| crystal | symmetry | case | functional | result |
|---|---|---|---|---|
| monoclinic hafnia | P21/c, No. 14 | nearest-neighbor V_O–N_O pair | DFT-HSE06 | charge-state transition level (0/-1) referenced to the VBM 4.42 eV; charge-state transition level (0/-1) under the CBM 1.27 eV; charge-state transition level (-1/-2) referenced to the VBM 5.59 eV; charge-state transition level (-1/-2) under the CBM 0.10 eV |
| 4H-silicon carbide | - | nearest-neighbor Si_C–Si_C pair | DFT-r2SCAN | lowest calculated energy vs. the NN pair (charge 0, separation 4.35 Å) 0.11 eV; lowest calculated energy vs. the NN pair (charge 0, separation 4.36 Å) 0.04 eV |
| high-temperature hexagonal barium monoaluminate | - | (10-11) surface plane, terminated by half a layer of O over O and Al, from the bulk band edges | DFT-r2SCAN | electron affinity (EA) 2.0 eV |
| CdMgSi2P4 | I-4, No. 82 | V_P center | DFT-HSE06 | charge-state transition level (+3/+2) referenced to the VBM 0.37 eV; charge-state transition level (+3/+2) under the CBM 1.75 eV; charge-state transition level (+2/+1) referenced to the VBM 0.37 eV; charge-state transition level (+2/+1) under the CBM 1.74 eV; charge-state transition level (+1/0) referenced to the VBM 1.03 eV; charge-state transition level (+1/0) under the CBM 1.08 eV |
| Ga2Au2AgCa | P-3m1, No. 164 | (0001) surface plane, terminated by half a layer of Ag over AuGa | DFT-r2SCAN | half the trace of the surface stress tensor (tensile positive) 0.3 N/m |
| Zn4RhSc | F-43m, No. 216 | (110) surface plane, terminated by half a layer of Zn over ScRhZn2 | DFT-r2SCAN | work function Φ 4.3 eV |
| AgCu3In4Te8 | P1 | (102) surface, ending in Te over Cu2In2Te2 and, on the other side, ending in 2 Te over AgCuIn2 | r²SCAN+rVV10 | average surface energy 0.45 J m⁻²; average tensile surface stress (τ11 + τ22)/2 0.3 N/m |
| Be2Ge2AsP3 | C2 | O on As's site | DFT-HSE06 | charge-state transition level (+1/0) referenced to the VBM 0.39 eV; charge-state transition level (+1/0) under the CBM 1.09 eV; charge-state transition level (0/-1) referenced to the VBM 0.90 eV; charge-state transition level (0/-1) under the CBM 0.58 eV |